Simulation summary

amorphous TiO2 film surface with an areal OH density of 4.1/nm², reaction O-H* + Ru(acac)3 → O-Ru(acac)2* + Hacac (Ru(acac)3 = tris(acetylacetonato)ruthenium), 1.46 nm² cell by r2SCAN+rVV10 (remark: this method missed its lab check on barriers; a lower, reacted state exists; one patch of a glass that a learned potential made; the saddle covers only part of the step) → activation energy from the adsorbed state 1.18 eV
monoclinic HfO2(-111) ALD starting surface with 2.3 terminal hydroxyls and 2.3 bridging hydroxyls (OH) per nm², reaction O-H* + MoO2Cl2 → O-MoO2Cl* + HCl (first ligand exchange), 1.31 nm² cell by HSE06-D3(BJ)//r2SCAN+rVV10 (remark: r2SCAN+rVV10 missed its lab check on barriers; the saddle covers only part of the step) → activation barrier relative to the adsorbed state 0.70 eV, TS energy vs. separated reactants -1.66 eV, reverse barrier from an intermediate 0.69 eV, overall energy barrier including desorption (largest rise from any state to a later one) 0.95 eV
Si(110) with a monolayer of H (one on each outermost Si atom), etch step (*Si)(*SiH)2SiH + H2O(g) → (*SiH)2SiH(OH) + *SiH (H2O breaking the Si-Si back bond), 1.25 nm² cell by r2SCAN+rVV10 (remark: this method missed its lab check on barriers) → activation barrier relative to the adsorbed reactants 1.47 eV, E_TS (relative to separated reactants) 1.33 eV, reverse activation energy 1.54 eV, overall energy barrier (largest rise from any state to a later one) 1.47 eV
bare AlN(10-10), etch step CH2F2(g) → CH2 (on 1 N) + 2 F (each on 1 Al) (CH2F2 breaking its C-F bond), 0.93 nm² cell by RPBE//r2SCAN+rVV10 (remark: not checked against measurements) → activation barrier relative to the adsorbed reactants 0.64 eV, E_TS (relative to separated reactants) 0.48 eV, reverse activation energy 5.21 eV